Calculated properties

compound	space group	system	method	calculated E_g [eV]
(100)-oriented LaIrPdGa₂ surface	#129	thickness t = 6.4 Å	HSE06	0.00